Calculated properties

Formula	System	Functional	Remark	Result
gas-phase dissociative ionization e⁻ + La(iPrCp) → La + iPrCp⁺ (rearranged) + 2 e⁻	-	r²SCAN-D4//ωB97X-D3(BJ)	not checked against measurements; a ground state's spin is unsure; an atom's spin-orbit lowering may be too small	thermochemical threshold Eth(0 K) 10.95 eV
W at the Σ9 (221)[1-10] symmetric tilt grain boundary in fcc Cu	substituting for Cu 3.4 Å from the boundary plane, one solute atom per 0.77 nm²	r2SCAN meta-GGA	this method missed its lab check	dopant or impurity segregation energy, bulk Cu substitutional site as zero (negative if trapped) -0.18 eV
a-Al2O3/a-In3GaZn2O8 interface with a nearby oxygen vacancy	6.8 Å into the amorphous In3GaZn2O8 from interface 1, at a site bonded to 1 Ga + 1 In + 2 Zn, Fermi level at the VBM of amorphous In3GaZn2O8, against O2 molecules	r2SCAN meta-GGA	one site in one model; includes a wider rearrangement of the stack; not converged with the cell's size; not checked against measurements	defect formation energy E_f for q = +1 1.85 eV; defect formation energy E_f for q = 0 3.20 eV
amorphous InGaZnO4 with a low mass density of 5.53 g cm⁻³	O atom (neighbours Ga at 1.83 Å (which has 4 O), Ga at 1.88 Å (4 O), Zn at 2.07 Å (5 O); 3.77 Å from the defect) at an O vacancy (charge 0; the missing O was bonded to 1 In, 2 Ga and 1 Zn; nearest metals Zn at 1.5 Å, Ga at 1.7 Å, Ga at 2.3 Å, In at 2.4 Å and Ga at 3.7 Å)	r²SCAN with a full core hole	such values missed their lab check; a learned potential made the glass	O K-edge XANES onset shift (same atom, with defect minus without) -0.50 eV; O K-edge XAS centroid shift vs. the same atom in the defect-free structure 0.08 eV
the reaction SiH2OC(CH3)(CHC(CH3)(O))* → acac* + SiH2* on Sc/Si-terminated ScSi(010) (axes c < a < b)	acac: acetylacetonate	harmonic transition-state theory on RPBE//rev-vdW-DF2	the program warned about an electronic state	log10 of the forward rate constant in s⁻¹ at 200 °C 9.9; log10 of the forward rate constant in s⁻¹ at 300 °C 10.5; log10 of the forward rate constant in s⁻¹ at 400 °C 10.9; base-10 logarithm of the per-site reverse rate constant in s⁻¹ at 300 °C and unit coverages 3.4
gaseous MoO2Me	name: methyldioxomolybdenum	ωB97M-V//ωB97X-D3(BJ)	not checked against measurements	vertical ionization energy 8.91 eV; adiabatic ionization energy 8.64 eV; E(neutral) − E(anion) with both at the neutral equilibrium geometry 1.59 eV
Ru(0001) whose terrace holds 1.0 F atoms per nm²	etch step *RuO3 + *F → RuO3F(g) (the Ru is an adatom, and takes F from the terrace), 1.01 nm² cell	rev-vdW-DF2//r²SCAN+rVV10	not checked against measurements; a structure isn't fully relaxed; its electronic state is in doubt; other bonds change too; the open-shell product is less sure	desorption energy of the volatile product 5.13 eV
layer of adsorbed OH on aluminum-terminated Al3Ta (110)	1.4 nm² cell	r²SCAN+rVV10//rev-vdW-DF2	not checked against measurements; the surface itself rearranges; at best metastable in rev-vdW-DF2	ΔEf per adsorbate at 20.1 nm^-2 vs. H2O(g) and H2(g), mean -1.25 eV